Simulation summary

According to r2SCAN+rVV10, CeTl₂Cl₆ (#14) has a main component Vzz of the EFG tensor at Tl of -3.25 ×10²¹ V/m², a thallium electric field gradient (EFG) asymmetry parameter of 0.84, a main component Vzz of the EFG tensor at Ce of -1.54 ×10²¹ V/m² and a cerium electric field gradient (EFG) asymmetry parameter of 0.73.
According to r2SCAN+rVV10, Rb4MgBr6 (R-3c) has an average Bader volume of Rb of 28.4 Å^3, an average Bader volume of Mg of 6.1 Å^3 and an average Bader volume of Br of 41.7 Å^3.
According to r²SCAN, Ga₂PtCo (#123) has a NN Co–Ga separation of 2.50 angstrom and a NN Pt–Ga separation of 2.67 angstrom.
According to r²SCAN, PdPbF₅ (#15) has a volume of 14.6 A^3/atom.